First-principles data

- InAl2P2Sb (space group P3m1): PET-MAD-S 1.6 (machine-learned potential) elastic stiffness constant C44 28.39 GPa, Poisson's ratio (Voigt–Reuss–Hill average) 0.294, empirical Vickers hardness estimate 4.601 GPa, isotropic aggregate V_P 5.142 km/s, v_t (polycrystal) 2.777 km/s, Debye temperature from elastic wave velocities 316.9 K
- YPt2Sn (space group Fm-3m, No. 225): r²SCAN-L formation energy per atom -0.9 eV per atom
- ordered Ga2Te1.5Se1.5 (space group P1, No. 1): DFT-LDA volume per atom 27 A^3/atom
- Fr2MnI2Cl4 (space group I4/mmm, No. 139), (001) plane strained biaxially by -0.5%: r²SCAN magnetic moment per atom 0.3 Bohr magnetons per atom